Computed values

isolated Ir adatom on Cu(110) under 1.5% biaxial compressive strain by RPBE (remark: not checked against measurements; the adatom is metastable, as it's lower once it enters or rearranges the surface) -> hopping diffusion barrier E_hop along the next-easiest direction after the easiest 2.220 eV, surface exchange barrier 0.180 eV
single Mo atom adsorbed on clean GaN(10-10) by r²SCAN+rVV10 (remark: this method missed its lab check on barriers; the adatom is metastable, as it's lower once it enters or rearranges the surface; assumes that the spin changes freely along the path) -> hopping diffusion barrier E_hop along the next-easiest direction after the easiest 1.604 eV